Simulation summary

Task: estimate the DFT-r2SCAN result for Mg at the Σ11 [1-10] symmetric tilt grain boundary with (113) boundary plane in fcc Rh (substitutional at Rh site, 8.35 solute atoms/nm²).
Answer: smallest distance between two Mg atoms 2.69 Å, shortest Mg-Rh contact 2.73 Å, Bader charge of the Mg solute 1.58 e and dilation normal to the GB plane relative to the clean GB 0.10 Å